Simulation summary

HSE run on orthorhombic MgHf2O5 [Cmcm] finished: computed smallest direct band-gap energy Eg,dir = 6.45 eV
HSE run on cubic ordered Mg0.75Zn0.25Te [P-43m] finished: computed smallest direct band-gap energy Eg,dir = 2.76 eV, computed band gap including spin-orbit coupling = 2.47 eV, density = 4.14 g cm⁻³, decomposition energy ΔEd (compound minus competing phases) = 12 meV atom⁻¹
r2SCANh run on orthorhombic SbAsSe3 [Pnma] finished: computed smallest direct band-gap energy Eg,dir = 1.14 eV, computed band gap including spin-orbit coupling = 1.04 eV, density = 5.27 g cm⁻³, decomposition energy ΔEd (compound minus competing phases) = 38 meV atom⁻¹
HSE run on orthorhombic ZnCrO4 [Cmcm] finished: computed smallest direct band-gap energy Eg,dir = 3.34 eV